Computed values

## AlB2-type manganese diboride (space group P6/mmm, no. 191)
r2SCAN results
ΔEf: -0.34 eV/atom
expt.: formation enthalpy = -94.14 kJ/mol, or -0.3252 eV/atom (298 K)